Computed values

Crystal  Symmetry  System  Functional  Remark  Result
amorphous Ga-Zn mixed oxide with a molar Ga-to-Zn ratio of 1:1  -  O atom (bonded to 2 Ga and 1 Zn; 3.14 Å from the defect) at an O vacancy holding one H (charge -1; as H on metal; the missing O was bonded to 2 Ga and 1 Zn; nearest metals Ga at 1.2 Å, Ga at 1.8 Å, Zn at 2.1 Å, Ga at 3.4 Å and Ga at 3.7 Å)  r2SCAN  not checked against measurements; a learned potential made the glass; metals trap two of the electrons; without the cell's charged background, about 0.2 eV higher per unit of positive charge; with the core hole its sign may differ  O 1s binding energy shift without final-state effects, relative to the O average in the defect-free film 0.28 eV; O 1s binding energy shift without final-state effects, relative to the same atom in the absence of the defect 0.20 eV
zinc-blende SiGe  F-43m  Au on Si's site, an ordered alloy, charge 0, spin 1/2, about Cs symmetry, nucleus: Si with 4 Ge at 2.38 to 2.41 Å, 2.38 Å from the atom with the most spin, mean of 2 alike  PBEsol on HSE06 geometries  not the lowest state that a search found; the ground state is unsure; sensitive to the k-mesh; the isotropic part lacks core polarization  isotropic hyperfine interaction with the ²⁹Si nucleus -11.9 MHz; axial component b of the ²⁹Si hyperfine tensor (A∥ = a + 2b) -3.62 MHz
amorphous In-Ga-Zn-O (In:Ga:Zn = 5:1:6)  -  O atom (bonded to 2 In and 2 Zn; 3.02 Å from the defect) at interstitial H (charge -1; as H on metal; nearest metals Zn at 1.7 Å, In at 1.9 Å, Zn at 2.2 Å, Zn at 3.3 Å and Zn at 3.3 Å)  HSE06 on r2SCAN geometries  such values missed their lab check; a learned potential made the glass; usually not the lowest form at this charge  nuclear quadrupole coupling constant C_Q of ¹⁷O -1.85 MHz
H interstitial near the Si(111) interface with Si₃N₄  -  d = 2.4 Å into Si from interface 2, 1-fold Si coordination for q = +1, 1-fold for q = -1  HSE06  one site in one model; one charge is only metastable; this method missed its lab check; includes rebonding  unrelaxed charge transition level (0 → +1, initial-state geometry) with respect to the valence band top of Si 0.63 eV; Franck-Condon relaxation energy in charge state +1 after the vertical transition from 0 1.11 eV; configuration coordinate displacement ΔQ for the +1/0 transition 7.6 amu^½ Å